Simulation summary

Within PBEsol, hexagonal C1 Ti2 Zr1 (P6₃/mmc) is found to have an incompressibility of 129 GPa.
Within HSE03, monoclinic Cu2 Lu2 S3 Se3 Sr2 (Cm) is found to have an orientationally averaged effective hole mass (harmonic average) of 0.533 mₑ, a Hill-averaged shear modulus G_H of 28.19 GPa, a Hill-averaged Young's modulus of 72.19 GPa, a maximum zone-centre vibrational frequency of the computational cell of 279.7 1/cm, an enthalpy of mixing ΔH_mix from the Cmcm end members SrLuCuSe₃ and SrLuCuS₃ of 3.479 meV per atom and a Hill-averaged Poisson ratio of 0.280.
rhombohedral Al1 Zn1 (R-3m) was studied in HSE06 (remark: doubtful), where its average electron speed at the Fermi level equals 13.66 10⁵ m/s.
Within HSE06+D3, orthorhombic cyanogen (C₂N₂) (Pbca) (at 4 GPa) is found to have a volume per atom of 13.2 A^3/atom.
tetragonal Ga3 Hg1 Ti4 (I4/mmm) was studied in PBEsol (remark: without LO-TO splitting), where its ω_max(Γ) equals 307 1/cm.
Within r2SCAN, tetragonal Ge1 Ni1 Pd1 (P4/nmm) is found to have a ΔH_f of -0.44 eV atom⁻¹.
Within r2SCAN, orthorhombic La1 Se3 Y1 (Fdd2) is found to have an orientationally averaged effective hole mass (harmonic average) of 0.717 mₑ, a maximum zone-centre vibrational frequency of the computational cell of 218.0 1/cm and an enthalpy of mixing ΔH_mix from the Fddd end members La₂Se₃ and Y₂Se₃ of 19.49 meV per atom.
Within r2SCAN+rVV10, Na2InPb (F-43m) (on the lattice of Na2CdPb) is found to have a calculated energy gap of 0.00 eV.
Within r2SCAN, rhombohedral Cd1 Cl6 Na2 Pb1 (R3) (+1.5% uniaxial strain along [1-100]) is found to have a volume per atom of 26.7 A^3/atom.
TiPt3 (I4/mmm) was studied in SCAN+rVV10, where its density of states within about 0.2 eV of the Fermi energy equals 0.571 states/eV per atom and its average electron speed at the Fermi level equals 3.699 10⁵ m/s.
hexagonal Au1 La1 Sn1 (P6₃mc) (-1% biaxial strain in the (0001) plane) was studied in r2SCAN+D3(BJ), where its volume per atom equals 25.7 A^3/atom.
MgSnSe2 (R-3m) (at 2 GPa) was studied in HISS, where its calculated minimum direct band gap equals 0.700 eV.
tetragonal Al6 Cu1 Rh1 (P4/mmm) was studied in PBEsol, where its bulk resistivity at room temperature equals 17.1 μΩ cm.
SrGeAs2O8 (C2/m) was studied in LDA, where its ΔH_f equals -2.03 eV atom⁻¹.
As measured, unstrained InPO4 (orthorhombic, Cmcm) has a band gap of 4.5 eV. Within HSE06, orthorhombic indium phosphate (InPO₄) (Cmmm) (+1.8% shear strain between [010] and [100]) is found to have a calculated energy gap of 3.14 eV.
Within rVV10, BeHg3S4 (I-42m) is found to have a second-order elastic constant C33 of 75.55 GPa, a second-order elastic constant C44 of 25.99 GPa, a Hill-averaged Poisson ratio of 0.352, a longitudinal sound speed in the polycrystalline material of 3.628 km/s, an isotropic aggregate V_S of 1.731 km/s and a θ_D from the mean sound velocity of 203.2 K.